Computed values

formula, space group, functional, result
KTl2BS3, P21/m, r2SCAN with spin–orbit coupling, magnitude of the valence-band spin splitting 0.00 meV; VB spin-splitting coefficient α 0.00 eV Å; conduction-electron spin splitting 0.00 meV; SOC-induced spin-splitting parameter α (conduction band) 0.00 eV Å
FeRuPtAl, F-43m, r2SCAN, Fe-site μ_spin magnitude (incl. SOC) 3.36 Bohr magnetons; Ru-site μ_spin magnitude (incl. SOC) 0.91 Bohr magnetons; Pt-site μ_spin magnitude (incl. SOC) 0.30 Bohr magnetons; net spin magnetic moment including spin–orbit interaction 4.53 μB per formula unit